Computed values

gas-phase abstraction SiH(N(CH3)2)3 + Cl → SiH(N(CH2)(CH3))(N(CH3)2)2 + HCl / collision theory for hard spheres 5 Å across (remark: not checked against measurements; no saddle was found, and the real rate may be far lower) / decadic logarithm of an upper limit on the reaction rate constant in cm³ per molecule per second at 100 °C in the high-pressure limit: -9.4 / decadic logarithm of an upper limit on the reaction rate constant in cm³ per molecule per second at 200 °C in the high-pressure limit: -9.3 / decadic logarithm of an upper limit on the reaction rate constant in cm³ per molecule per second at 300 °C in the high-pressure limit: -9.3 / decadic logarithm of an upper limit on the reaction rate constant in cm³ per molecule per second at 400 °C in the high-pressure limit: -9.3
gas-phase protolysis Ir(acac)(cod) + (CH3)3CNH2 → Ir((CH3)3CNH)(cod) + Hacac, Hacac: acetylacetone (enol), acac: acetylacetonate, cod: 1,5-cyclooctadiene / collision-limit rate theory on PW6B95-D3(BJ)//ωB97X-D3(BJ) (remark: the same calculation in ωB97M-V missed its lab check on rates; no saddle was found, and the real rate may be far lower) / decadic logarithm of an upper limit on the reaction rate constant in cm³ per molecule per second at 100 °C in the high-pressure limit: -29.2 / decadic logarithm of an upper limit on the reaction rate constant in cm³ per molecule per second at 200 °C in the high-pressure limit: -24.9 / decadic logarithm of an upper limit on the reaction rate constant in cm³ per molecule per second at 300 °C in the high-pressure limit: -22.1 / decadic logarithm of an upper limit on the reaction rate constant in cm³ per molecule per second at 400 °C in the high-pressure limit: -20.1
metathesis reaction AlH(CH₃)Cl + AlH₃ → AlH₂Cl + AlH₂(CH₃) in the gas phase / collision theory for hard spheres 5 Å across (remark: not checked against measurements; no saddle was found, and the real rate may be far lower; the pair may be trapped as a complex) / decadic logarithm of an upper limit on the reaction rate constant in cm³ per molecule per second at 100 °C in the high-pressure limit: -9.8 / decadic logarithm of an upper limit on the reaction rate constant in cm³ per molecule per second at 200 °C in the high-pressure limit: -9.7 / decadic logarithm of an upper limit on the reaction rate constant in cm³ per molecule per second at 300 °C in the high-pressure limit: -9.6 / decadic logarithm of an upper limit on the reaction rate constant in cm³ per molecule per second at 400 °C in the high-pressure limit: -9.5
gas-phase abstraction reaction of MoF₅ with SiCl₃ to give MoF₄ and SiCl₃F / collision theory for hard spheres 5 Å across (remark: not checked against measurements; no saddle was found, and the real rate may be far lower; one step's saddle wasn't found in DFT) / decadic logarithm of an upper limit on the reaction rate constant in cm³ per molecule per second at 100 °C in the high-pressure limit: -9.6 / decadic logarithm of an upper limit on the reaction rate constant in cm³ per molecule per second at 200 °C in the high-pressure limit: -9.6 / decadic logarithm of an upper limit on the reaction rate constant in cm³ per molecule per second at 300 °C in the high-pressure limit: -9.5 / decadic logarithm of an upper limit on the reaction rate constant in cm³ per molecule per second at 400 °C in the high-pressure limit: -9.5
protonolysis reaction ScBr₃ + CH₃CH(CH₃)OH → Sc(CH₃CH(CH₃)O)Br₂ + HBr in the gas phase / collision-limit rate theory on PW6B95-D3(BJ)//ωB97X-D3(BJ) (remark: the same calculation in ωB97M-V missed its lab check on rates; no saddle was found, and the real rate may be far lower; the pair may be trapped as a complex) / decadic logarithm of an upper limit on the reaction rate constant in cm³ per molecule per second at 100 °C in the high-pressure limit: -11.1 / decadic logarithm of an upper limit on the reaction rate constant in cm³ per molecule per second at 200 °C in the high-pressure limit: -10.9 / decadic logarithm of an upper limit on the reaction rate constant in cm³ per molecule per second at 300 °C in the high-pressure limit: -10.7 / decadic logarithm of an upper limit on the reaction rate constant in cm³ per molecule per second at 400 °C in the high-pressure limit: -10.6
the gas-phase abstraction Si(CH3)4 + Br → Si(CH2)(CH3)3 + HBr / collision-limit rate theory on PW6B95-D3(BJ)//ωB97X-D3(BJ) (remark: no saddle was found, and the real rate may be far lower) / decadic logarithm of an upper limit on the reaction rate constant in cm³ per molecule per second at 100 °C in the high-pressure limit: -15.0 / decadic logarithm of an upper limit on the reaction rate constant in cm³ per molecule per second at 200 °C in the high-pressure limit: -13.2 / decadic logarithm of an upper limit on the reaction rate constant in cm³ per molecule per second at 300 °C in the high-pressure limit: -12.0 / decadic logarithm of an upper limit on the reaction rate constant in cm³ per molecule per second at 400 °C in the high-pressure limit: -11.1
formation of Hf(SiF₂I)I₃ from HfI₄ and SiF₂ via gas-phase insertion / collision-limit rate theory on ωB97M-V//ωB97X-D3(BJ) (remark: this method missed its lab check on rates; no saddle was found, and the real rate may be far lower; may be far slower at low pressure; the bond is only partly broken in the product) / decadic logarithm of an upper limit on the reaction rate constant in cm³ per molecule per second at 100 °C in the high-pressure limit: -10.2 / decadic logarithm of an upper limit on the reaction rate constant in cm³ per molecule per second at 200 °C in the high-pressure limit: -10.8 / decadic logarithm of an upper limit on the reaction rate constant in cm³ per molecule per second at 300 °C in the high-pressure limit: -11.3 / decadic logarithm of an upper limit on the reaction rate constant in cm³ per molecule per second at 400 °C in the high-pressure limit: -11.6
metathesis reaction HfH(CH₃O)₃ + BH₃ → HfH₂(CH₃O)₂ + BH₂OCH₃ in the gas phase / collision-limit rate theory on ωB97M-V//ωB97X-D3(BJ) (remark: not checked against measurements; no saddle was found, and the real rate may be far lower; the pair may be trapped as a complex) / decadic logarithm of an upper limit on the reaction rate constant in cm³ per molecule per second at 100 °C in the high-pressure limit: -11.6 / decadic logarithm of an upper limit on the reaction rate constant in cm³ per molecule per second at 200 °C in the high-pressure limit: -10.7 / decadic logarithm of an upper limit on the reaction rate constant in cm³ per molecule per second at 300 °C in the high-pressure limit: -10.1 / decadic logarithm of an upper limit on the reaction rate constant in cm³ per molecule per second at 400 °C in the high-pressure limit: -9.7